Simulation summary

Calculations on GdYCu2O2S2 in P4mm with r2SCAN yield an average electron effective mass of 0.40 m_0.

Calculations on K3Ca2IrO6 in C2/m, #12 with r2SCAN yield an average electron effective mass of 8.90 m_0.

With r2SCAN+rVV10, we obtain for Sm2TmIn3Se6 in C2/m, #12 an average electron effective mass of 0.72 m_0.

With r2SCAN, we obtain for Sr2(BO3)Br in P-3m1, #164 an average electron effective mass of 0.50 m_0.

Calculations on MnSeO4·H2O in C2/c with r2SCAN+U yield an average electron effective mass of 0.55 m_0.

Calculations on Li2SrThSe4 in P2/m with r2SCAN+rVV10 yield an average electron effective mass of 0.71 m_0.

With r2SCAN+U+rVV10, we obtain for rokühnite (FeCl2·2H2O) an average electron effective mass of 16.00 m_0.

With r2SCAN+U, we obtain for Ni2MnTi3(PO4)6 in R3, #146 an average electron effective mass of 34.00 m_0.

Calculations on BaSe2O5 in P21/c, #14 with r2SCAN yield an average electron effective mass of 2.30 m_0.

Calculations on AgGaSeS in I212121, #24 with r2SCAN yield an average electron effective mass of 0.15 m_0.

With r2SCAN+U, we obtain for NaBiMnF6 in P-31c, #163 an average electron effective mass of 0.90 m_0.

Calculations on Pb2BiFeO6 in C2/m, #12 with r2SCAN+U yield an average electron effective mass of 0.69 m_0.

With r2SCAN+rVV10, we obtain for K3TlCl6 in P21/c an average electron effective mass of 1.90 m_0.

With r2SCAN+rVV10, we obtain for TeO2 in Pnma an average electron effective mass of 0.42 m_0.

Calculations on HoTm5N6 in C2/m with r2SCAN yield an average electron effective mass of 0.20 m_0.

With r2SCAN, we obtain for Ag2TeO5 in Cc, #9 an average electron effective mass of 2.90 m_0.

Calculations on K3Cu2O4 in Cmcm with r2SCAN yield an average electron effective mass of 2.00 m_0.

Calculations on C12H17NO3 in P-1, #2 with r2SCAN+rVV10 yield an average electron effective mass of 18.00 m_0.

With r2SCAN, we obtain for Ba2SrSeO6 in Fm-3m, #225 an average electron effective mass of 0.55 m_0.

Calculations on Sr4P2Te in Fd-3m with r2SCAN+rVV10 yield an average electron effective mass of 0.50 m_0.

With r2SCAN, we obtain for CdRu2O6 in P-31m, #162 an average electron effective mass of 1.30 m_0.

Calculations on AcCrAsO6 in C2 with r2SCAN+U yield an average electron effective mass of 31.00 m_0.

With r2SCAN+rVV10, we obtain for WO(P2O7) in C2/m, #12 an average electron effective mass of 1.30 m_0.

Calculations on CsAg2Br2Cl in Cmcm, #63 with r2SCAN+rVV10 yield an average electron effective mass of 0.39 m_0.

With r2SCAN, we obtain for LaCuSnS3 in P21/m, #11 an average electron effective mass of 0.93 m_0.

Calculations on Cs2NbCl6 in I4/mmm, #139 with r2SCAN+rVV10 yield an average electron effective mass of 7.50 m_0.

Calculations on C21H14NOP in P21, #4 with r2SCAN+rVV10 yield an average electron effective mass of 23.00 m_0.

With r2SCAN, we obtain for SmY3V4O16 in C222 an average electron effective mass of 1.20 m_0.

With r2SCAN, we obtain for Ca2MgAsP in Cmc21, #36 an average electron effective mass of 0.40 m_0.

Calculations on SrMgAsF in P4/nmm, #129 with r2SCAN yield an average electron effective mass of 0.40 m_0.

Calculations on IrI2Cl in C2/m, #12 with r2SCAN+rVV10 yield an average electron effective mass of 1.10 m_0.

Calculations on Rb2Mo(O2)4 in P21/c with r2SCAN yield an average electron effective mass of 29.00 m_0.